DFT results

We ran a hydrogen-like model (on r²SCAN+rVV10's band mass) on Mg in an interstitial position in orthorhombic tetraindium tritelluride (space group Pnnm) (remark: a hydrogen-like estimate) and found that its donor ionization energy is 0.00 eV and its deepest defect level measured from the nearest band edge is 0.01 eV. We ran r²SCAN, against HSE06's band edges on a Ti substitutional on Zr in orthorhombic Zr3O3N2 (space group Cmcm) and found that its donor ionization energy is 3.25 eV, its acceptor charge transition level referenced to the VBM is 3.51 eV and its deepest defect level measured from the nearest band edge is 0.83 eV. When Ni in an interstitial position in cubic In4SnSe4 (space group Pa-3) is calculated with r²SCAN, against HSE06's band edges, the donor ionization energy is 0.54 eV and the deepest defect level measured from the nearest band edge is 0.54 eV. We ran r²SCAN, against HSE06's band edges on a Tl substitutional on Pb in monoclinic Pb8Zr5Ti3O24 (space group Pm) and found that its donor ionization energy is 2.61 eV, its deepest defect level measured from the nearest band edge is 1.01 eV and its depth of the impurity acceptor level above the top of the valence band is 1.01 eV. When a Ta substitutional on Th in orthorhombic Th2Se5 (space group Pbcn) is calculated with r²SCAN, against HSE06's band edges, the donor ionization energy is 1.06 eV, the acceptor charge transition level referenced to the VBM is 0.77 eV and the deepest defect level measured from the nearest band edge is 0.58 eV. We ran r²SCAN, against HSE06's band edges on interstitial H in moganite-type AlPO4 (space group P2/c) and found that its donor ionization energy is 2.91 eV, its deepest defect level measured from the nearest band edge is 2.91 eV, its acceptor charge transition level referenced to the VBM is 4.80 eV and its ΔE_form(H_i, q = +1, EF = E_VBM) for a H2 gas reservoir is -2.04 eV. When Fe in an interstitial position in K2NiF4-type dicalcium silicate (space group I4/mmm) is calculated with r²SCAN, against HSE06's band edges, the donor ionization energy is 1.32 eV, the acceptor charge transition level referenced to the VBM is 5.32 eV and the deepest defect level measured from the nearest band edge is 2.97 eV. When Zn in an interstitial position in orthorhombic silver thioarsenate (space group Pmn2_1) is calculated with r²SCAN, against HSE06's band edges, the donor ionization energy is 0.75 eV and the deepest defect level measured from the nearest band edge is 0.75 eV. When interstitial F in Ag2AlBS4 (space group I-4) is calculated with r²SCAN, against HSE06's band edges, the donor ionization energy is 2.56 eV, the acceptor charge transition level referenced to the VBM is 0.67 eV and the deepest defect level measured from the nearest band edge is 0.67 eV. When Mg in an interstitial position in cubic Bi3Ga5O12 (space group Ia-3d) is calculated with r²SCAN, against HSE06's band edges, the donor ionization energy is 1.39 eV and the deepest defect level measured from the nearest band edge is 1.39 eV. We ran r²SCAN, against HSE06's band edges on P in an interstitial position in monoclinic Cu2HgGeSe2S2 (space group C2) and found that its donor ionization energy is 0.24 eV and its deepest defect level measured from the nearest band edge is 0.24 eV. We ran r²SCAN, against HSE06's band edges on a Pt substitutional on Ag in triclinic Ag3Cu3P2S8 (space group P1) and found that its donor ionization energy is 1.75 eV, its acceptor charge transition level referenced to the VBM is 1.35 eV and its deepest defect level measured from the nearest band edge is 0.98 eV. When an Au substitutional on Sn in orthorhombic Ca7SnN6 (space group Ibam) is calculated with r²SCAN, against HSE06's band edges, the donor ionization energy is 0.85 eV, the acceptor charge transition level referenced to the VBM is 1.24 eV and the deepest defect level measured from the nearest band edge is 0.85 eV. When Nb on Sn's site in orthorhombic ZnSnN2 (space group Pna21) is calculated with a hydrogen-like model (on r²SCAN's band mass) (remark: a hydrogen-like estimate), the donor ionization energy is 0.01 eV and the deepest defect level measured from the nearest band edge is 0.01 eV. When Fe in an interstitial position in monoclinic Cd2Ge2AsP3 (space group C2) is calculated with r²SCAN, against HSE06's band edges, the donor ionization energy is 0.19 eV and the deepest defect level measured from the nearest band edge is 0.30 eV. We ran r²SCAN, against HSE06's band edges on Sb in an interstitial position in hexagonal Al5C3N (space group P6_3/mmc) and found that its donor ionization energy is 0.64 eV and its deepest defect level measured from the nearest band edge is 1.10 eV.